Within LAK on r²SCAN geometries, F-43m AlSb containing 5.4×10²⁰ cm⁻³ of Te_Sb defects (3.12% of Sb sites) (periodically arranged neutral impurities, cell dimensions from r2SCAN+rVV10 for the undoped crystal, no spin-orbit interaction) (remark: not checked against measurements) is found to have a carrier group velocity at the Fermi surface divided by that of the pristine host band, corrected for the array's zone folding of 0.97, a fraction of spectral weight remaining in the unfolded band at the Fermi surface (FS) of 92 %, a tellurium admixture in the band at the Fermi energy of 4.3 % and a projection of the pristine host band onto the atom the dopant replaces, at the Fermi surface of 1.8 %. Mg-substituted InAlP2 (P-4m2, 6.25% of Al atoms replaced, dopant density 6.8×10²⁰ cm⁻³) (ordered alloy phase, periodic dopants in the neutral charge state, undoped r2SCAN lattice vectors, spin-orbit effects omitted) was studied in TASK on r²SCAN geometries (remark: not checked against measurements), where its carrier group velocity at the Fermi surface divided by that of the pristine host band, corrected for the array's zone folding equals 0.97, its fraction of spectral weight remaining in the unfolded band at the Fermi surface (FS) equals 93 %, its magnesium admixture in the band at the Fermi energy equals 0.4 % and its projection of the pristine host band onto the atom the dopant replaces, at the Fermi surface equals 0.3 %.